First-principles data

individual Cr adatom at the Rh(111) B-step with triangular microfacets; DFT (PBEsol) (remark: the same calculation in r2SCAN+rVV10 missed its lab check on metal adatoms); E_ads(step foot) relative to the gas-phase atom (negative = exothermic) -4.348 eV
Mn monomer at a close-packed step on Al(100); RPBE (remark: the same calculation in r2SCAN+rVV10 missed its lab check on metal adatoms; the adatom is metastable, as it's lower once it enters or rearranges the surface); E_ads(step foot) relative to the gas-phase atom (negative = exothermic) -2.615 eV
isolated Mo adatom on Ti(0001) at an A step (square microfacet); RPBE (remark: the same calculation in r2SCAN+rVV10 missed its lab check on metal adatoms; the adatom is metastable, as it's lower once it enters or rearranges the surface); E_ads(step foot) relative to the gas-phase atom (negative = exothermic) -5.041 eV
individual Cu adatom at the Pd(111) B-step with triangular microfacets; r²SCAN+rVV10 (remark: this method missed its lab check on metal adatoms; the slab's magnetism may be an artefact); E_ads(step foot) relative to the gas-phase atom (negative = exothermic) -4.017 eV
isolated Ta adatom on Hf(0001) at an A step (square microfacet); RPBE (remark: the same calculation in r2SCAN+rVV10 missed its lab check on metal adatoms; functionals disagree on its spin; the slab's magnetism may be an artefact); E_ads(step foot) relative to the gas-phase atom (negative = exothermic) -6.221 eV
a single Mg adatom at a B step (with a triangular microfacet) of Zn(0001); r²SCAN+rVV10 (remark: this method missed its lab check on metal adatoms); E_ads(step foot) relative to the gas-phase atom (negative = exothermic) -1.750 eV
a single Pt adatom at a B step (with a triangular microfacet) of Ir(111); r²SCAN+rVV10 (remark: this method missed its lab check on metal adatoms; the program warned about an electronic state); E_ads(step foot) relative to the gas-phase atom (negative = exothermic) -6.157 eV